First-principles data

non-crystalline InGaZnO4, Zn atom (bonded to 4 O; 3.32 Å from the defect) at an O vacancy holding two H (charge +2; as one H on metal and a hydroxyl; the missing O was bonded to 2 In and 1 Zn; nearest metals In at 2.0 Å, In at 2.3 Å, Zn at 2.7 Å, Ga at 3.4 Å and Ga at 3.6 Å); HSE06 on r2SCAN geometries (remark: such values missed their lab check; a learned potential made the glass; the structure isn't a minimum in HSE06); quadrupole coupling C_Q of ⁶⁷Zn: -26.9 MHz